{"formula": "BaRuPF", "sg": "P4/nmm", "xc": "LDA", "calculated band gap [eV]": 0.00}
{"formula": "C1 Cr1 Fe2 Sn1", "sg": "P4/mmm", "case": "+1% biaxial strain in the (001) plane", "xc": "HSE06", "calculated band gap [eV]": 0.00}